{"compound": "am-InGaZnO₄", "system": "O atom (bonded to 2 In, 1 Ga and 1 Zn; 2.92 Å from the defect) at interstitial H (charge -1; as a hydroxyl; nearest metals Zn at 2.4 Å, Zn at 2.5 Å, In at 2.6 Å, Zn at 3.0 Å and Ga at 3.4 Å)", "method": "r2SCAN meta-GGA", "remark": "such values missed their lab check; a learned potential made the glass; metals trap two of the electrons, and in HSE06 such forms are almost never as stable as charge +1; the sign means little, as η is near 1", "electric quadrupole coupling constant C_Q of the O-17 nucleus [MHz]": 2.76, "quadrupolar asymmetry parameter ηQ": 0.96}